Simulation summary

The (01-15) surface of CuPt-ordered GaAlAs2 (R3m) was studied in DFT-r2SCAN (remark: may be polar), where its γ_surf equals 1.05 J m-2.